rVV10 run on HfS3SeTa (space group P3m1), on the lattice of VHfS3Se finished: minimum optical phonon frequency ω_min at the Γ point (imaginary modes negative) = 28.98 cm⁻¹
r2SCAN meta-GGA run on CoIrLaV2 (space group Cmcm) finished: crystal density = 9.273 g/cc, mean nearest-neighbour distance = 2.526 Å, a-axis lattice constant = 5.905 Å, cell length b = 10.14 Å, unit-cell edge length c = 5.884 Å, average V-site bond length (4 nearest neighbors) = 2.397 Å